Computed values

We ran AM05 on Ni5Pb [R32, rhombohedral] and found that its volume is 12.1 Å³ per atom.